beta-MoB2 [R-3m], for T = 300 K by DFT (r2SCAN) (remark: metallic, and in good metals electrons carry most of the heat; the lattice part leaves out scattering by electrons, so may be too high) → electronic heat conductivity λe at room temperature by the Wiedemann–Franz–Lorenz law 74 W/m-K, a-axis lattice thermal conductivity 80 W/m-K, LTC along the b-axis 80 W/m-K, κ_lat (c axis) 65 W/m-K
trigonal V6C5, for T = 300 K by DFT (r2SCAN) (remark: metallic, and in good metals electrons carry most of the heat; the lattice part leaves out scattering by electrons, so may be too high) → κe at room temperature (Wiedemann–Franz, PBEsol) 13 W/m-K, a-axis lattice thermal conductivity 50 W/m-K, LTC along the b-axis 50 W/m-K, κ_lat (c axis) 43 W/m-K